| Compound | System | Theory | Remark | lg(k<sub>des</sub>/s⁻¹) at T = 200 °C | lg(k<sub>des</sub>/s⁻¹) at T = 300 °C | lg(k<sub>des</sub>/s⁻¹) at T = 400 °C |
|---|---|---|---|---|---|---|
| ring fragment cyclo[CH(SiH<sub>3</sub>)CHCHCHCH] bound to the Si-terminated (111) surface of C54-type TiSi<sub>2</sub> | - | detailed balance with unit sticking on rev-vdW-DF2 | this method missed its lab check on binding energies; some starts fell apart, so it may be short-lived | 10.5 | 11.6 | 12.3 |
| HMe-amd adsorbed on Co(0001) | HMe-amd: N,N'-dimethylacetamidine | detailed balance with unit sticking on r2SCAN+rVV10//rev-vdW-DF2 | the same calculation in rev-vdW-DF2 missed its lab check on binding energies | 1.3 | 4.4 | 6.6 |
| SiCl<sub>3</sub>CH<sub>3</sub> on Si-terminated h-MoSi<sub>2</sub>(10-11) | - | detailed balance with unit sticking on rev-vdW-DF2 | this method missed its lab check on binding energies | 11.7 | 12.4 | 12.8 |
| Hdmap adsorbed on Ni/Si-terminated NiSi(111) | Hdmap: 1-dimethylamino-2-propanol | detailed balance with unit sticking on optB88-vdW//rev-vdW-DF2 | the same calculation in rev-vdW-DF2 missed its lab check on binding energies | 4.1 | 6.5 | 8.1 |
| adsorbed SiCl<sub>2</sub> on Si-terminated CoSi<sub>2</sub>(111) | - | detailed balance with unit sticking on optB88-vdW//rev-vdW-DF2 | the same calculation in rev-vdW-DF2 missed its lab check on binding energies | -5.4 | -1.5 | 1.1 |
| adsorbed CH<sub>3</sub>C(CH<sub>2</sub>)CH<sub>3</sub> on Al-terminated RuAl(100) | - | detailed balance with unit sticking on optB88-vdW//rev-vdW-DF2 | the same calculation in rev-vdW-DF2 missed its lab check on binding energies | 7.6 | 9.3 | 10.5 |
| H<sub>2</sub>O* on Al/Ni-terminated NiAl(110) | - | detailed balance with unit sticking on RPBE//rev-vdW-DF2 | the same calculation in rev-vdW-DF2 missed its lab check on binding energies | 13.7 | 13.9 | 14.0 |
| SiCl<sub>3</sub>CH<sub>3</sub>(ads) on Ni(111) | - | detailed balance with unit sticking on optB88-vdW//rev-vdW-DF2 | the same calculation in rev-vdW-DF2 missed its lab check on binding energies | 10.1 | 11.0 | 11.7 |
| atomic Cl adsorbed on Al-terminated Al3Ti(110) | - | detailed balance with unit sticking on r2SCAN+rVV10//rev-vdW-DF2 | the same calculation in rev-vdW-DF2 missed its lab check on binding energies | -25.3 | -18.5 | -13.7 |
| Al(CH<sub>3</sub>)ClF* on Al/Rh-terminated RhAl(110) | - | detailed balance with unit sticking on r2SCAN+rVV10//rev-vdW-DF2 | the same calculation in rev-vdW-DF2 missed its lab check on binding energies; some starts fell apart, so it may be short-lived | -4.5 | -0.7 | 1.9 |
| BCl<sub>3</sub>(ads) on Ru(0001) | - | detailed balance with unit sticking on rev-vdW-DF2 | this method missed its lab check on binding energies | -0.9 | 2.0 | 4.1 |
| MoOI4 adsorbed on Mo(321) | - | detailed balance with unit sticking on RPBE//rev-vdW-DF2 | the same calculation in rev-vdW-DF2 missed its lab check on binding energies; some starts fell apart, so it may be short-lived | -43.0 | -32.4 | -24.9 |
| adsorbed HF on Si-terminated Mo<sub>5</sub>Si<sub>3</sub>(110) | - | detailed balance with unit sticking on rev-vdW-DF2 | this method missed its lab check on binding energies | 11.8 | 12.1 | 12.2 |
| HN(CH<sub>3</sub>)<sub>2</sub> adsorbed on (10-11)-oriented ε-TaN terminated by nitrogen atoms | - | detailed balance with unit sticking on optB88-vdW//rev-vdW-DF2 | the same calculation in rev-vdW-DF2 missed its lab check on binding energies | -3.4 | 0.0 | 2.5 |
| tmeda adsorbed on Ni-terminated δ-Ni2Si(100) (axes b < a < c) | tmeda: tetramethylethylenediamine | detailed balance with unit sticking on optB88-vdW//rev-vdW-DF2 | the same calculation in rev-vdW-DF2 missed its lab check on binding energies | -6.5 | -2.0 | 1.1 |
| Si<sub>2</sub>H<sub>6</sub> on CsCl-type RuSi(110) terminated by both Ru and Si | - | detailed balance with unit sticking on r2SCAN+rVV10//rev-vdW-DF2 | the same calculation in rev-vdW-DF2 missed its lab check on binding energies; an adsorbate has partly split | -15.3 | -9.6 | -5.6 |
| AlI3 adsorbed on Al/Ir-terminated IrAl(110) | - | detailed balance with unit sticking on optB88-vdW//rev-vdW-DF2 | the same calculation in rev-vdW-DF2 missed its lab check on binding energies | -15.7 | -10.0 | -6.0 |
| adsorbed SiCl<sub>2</sub>F<sub>2</sub> on Si-terminated Mo<sub>3</sub>Si(110) | - | detailed balance with unit sticking on r2SCAN+rVV10//rev-vdW-DF2 | the same calculation in rev-vdW-DF2 missed its lab check on binding energies | 12.5 | 13.0 | 13.3 |
| AlH(N(CH<sub>3</sub>)<sub>2</sub>)2 adsorbed on the (111) surface of Al<sub>3</sub>Sc terminated by both Al and Sc | - | detailed balance with unit sticking on rev-vdW-DF2 | this method missed its lab check on binding energies | -3.4 | 0.3 | 2.9 |
| Zn(iPr-amd)(C2H5) adsorbed on Cu(111) | iPr-amd: N,N'-diisopropylacetamidinate | detailed balance with unit sticking on rev-vdW-DF2 | this method missed its lab check on binding energies; some starts fell apart, so it may be short-lived | 4.8 | 7.5 | 9.3 |
| AlHF2 adsorbed on Rh(111) | - | detailed balance with unit sticking on rev-vdW-DF2 | this method missed its lab check on binding energies; a bond is so stretched that an adsorbate may be little more than its pieces | -8.0 | -3.9 | -1.0 |
| Si<sub>3</sub>H<sub>8</sub> adsorbate on the Si termination of TiSi(210) (axis convention b < c < a) | - | detailed balance with unit sticking on rev-vdW-DF2 | this method missed its lab check on binding energies; an adsorbate has partly split | -5.5 | -1.2 | 1.9 |
| C2H6 adsorbed on Al-terminated θ-CuAl2(001) | - | detailed balance with unit sticking on r2SCAN+rVV10//rev-vdW-DF2 | the same calculation in rev-vdW-DF2 missed its lab check on binding energies | 11.8 | 12.0 | 12.1 |
| SiCl<sub>2</sub> on the Si-terminated IrSi(011) surface (axes b < a < c) | - | detailed balance with unit sticking on RPBE//rev-vdW-DF2 | the same calculation in rev-vdW-DF2 missed its lab check on binding energies; some starts fell apart, so it may be short-lived | -5.9 | -1.9 | 0.9 |
| adsorbed HCN on Si-terminated TaSi<sub>2</sub>(10-12) | - | detailed balance with unit sticking on rev-vdW-DF2 | this method missed its lab check on binding energies | -4.0 | -0.3 | 2.3 |
| adsorbed AlH<sub>2</sub>(N(CH<sub>3</sub>)<sub>2</sub>) on Al<sub>3</sub>Ta(110) with Al termination | - | detailed balance with unit sticking on rev-vdW-DF2 | this method missed its lab check on binding energies | -7.2 | -2.8 | 0.3 |
| C<sub>2</sub>H<sub>6</sub>* on Co/Si-terminated CoSi(100) | - | detailed balance with unit sticking on optB88-vdW//rev-vdW-DF2 | the same calculation in rev-vdW-DF2 missed its lab check on binding energies | 10.8 | 11.4 | 11.8 |
| HI(ads) on Ir(111) | - | detailed balance with unit sticking on rev-vdW-DF2 | this method missed its lab check on binding energies; some starts fell apart, so it may be short-lived | 7.5 | 8.7 | 9.5 |
| WOI<sub>2</sub>(ads) on W(110) | - | detailed balance with unit sticking on r2SCAN+rVV10//rev-vdW-DF2 | the same calculation in rev-vdW-DF2 missed its lab check on binding energies; some starts fell apart, so it may be short-lived | -48.9 | -37.1 | -28.8 |
| AlF adsorbed on Al/Co-terminated CoAl(110) | - | detailed balance with unit sticking on rev-vdW-DF2 | this method missed its lab check on binding energies | -13.6 | -8.5 | -5.0 |